Calculations on Ca3NaSbTe5 in Cm, monoclinic with r2SCAN yield a calculated lowest direct bandgap of 1.81 eV.
Calculations on LiPt2 in Fd-3m with time-dependent LDA yield a TDDFT principal electron energy-loss peak position of 24.9 eV.